Simulation summary

Ge1 Si9 [R3m]
functional: GFN1-xTB (tight binding)
elastic stiffness coefficient c13: 45.43 GPa
elastic stiffness coefficient c33: 158.4 GPa
elastic stiffness coefficient c44: 40.42 GPa

Bi1 Sb1 Se2 Te1 [R3m]
functional: PBE+D3(BJ)
elastic stiffness coefficient c13: 26.33 GPa
elastic stiffness coefficient c33: 47.83 GPa
elastic stiffness coefficient c44: 33.17 GPa

Cl2 I1 Tl3 [P-6m2]
functional: DFT (PBE)
elastic stiffness coefficient c13: 13.53 GPa
elastic stiffness coefficient c33: 31.25 GPa
elastic stiffness coefficient c44: 6.90 GPa

magnesium zinc oxide MgZn5O6 [P31m]
functional: DFT (PBEsol)
elastic stiffness coefficient c13: 108.4 GPa
elastic stiffness coefficient c33: 208.2 GPa
elastic stiffness coefficient c44: 37.25 GPa

titanium vanadium carbide TiVC2 [P4/mmm]
functional: DFT (PBEsol)
elastic stiffness coefficient c13: 127.4 GPa
elastic stiffness coefficient c33: 638.4 GPa
elastic stiffness coefficient c44: 193.0 GPa
Poisson's ratio (Voigt–Reuss–Hill average): 0.209
polycrystalline longitudinal elastic wave velocity vl: 10.28 km/s
shear sound speed (polycrystalline): 6.232 km/s

TiWN [P3m1]
functional: DFT (PBE)
elastic stiffness coefficient c13: 181.1 GPa
elastic stiffness coefficient c33: 440.0 GPa
elastic stiffness coefficient c44: 117.7 GPa

Al2 As1 In3 P4 [R3m]
functional: DFT-LDA
elastic stiffness coefficient c13: 42.36 GPa
elastic stiffness coefficient c33: 142.2 GPa
elastic stiffness coefficient c44: 31.47 GPa

Ge1 Ni1 Pt1 Si1 [P4mm]
functional: DFT (PBEsol)
elastic stiffness coefficient c13: 127.6 GPa
elastic stiffness coefficient c33: 356.3 GPa
elastic stiffness coefficient c44: 75.60 GPa

Mg2SnSiN4 [I-4]
functional: DFT (PBEsol)
elastic stiffness coefficient c13: 130.1 GPa
elastic stiffness coefficient c33: 184.7 GPa
elastic stiffness coefficient c44: 123.2 GPa

intermetallic Fe2CoNi [P4/mmm]
functional: DFT (PBEsol)
elastic stiffness coefficient c13: 182.7 GPa
elastic stiffness coefficient c33: 256.1 GPa
elastic stiffness coefficient c44: 139.4 GPa
max. atomic spin moment ms: 2.510 μB
Poisson's ratio (Voigt–Reuss–Hill average): 0.323

SrMgSe2 [P4/mmm]
functional: DFT (PBEsol)
elastic stiffness coefficient c13: 20.24 GPa
elastic stiffness coefficient c33: 115.5 GPa
elastic stiffness coefficient c44: 24.00 GPa
Poisson's ratio (Voigt–Reuss–Hill average): 0.243
polycrystalline longitudinal elastic wave velocity vl: 4.660 km/s
shear sound speed (polycrystalline): 2.716 km/s

InSbSe3 [R3m]
functional: PBE+D4
elastic stiffness coefficient c13: 23.57 GPa
elastic stiffness coefficient c33: 40.74 GPa
elastic stiffness coefficient c44: 13.76 GPa
Poisson's ratio (Voigt–Reuss–Hill average): 0.296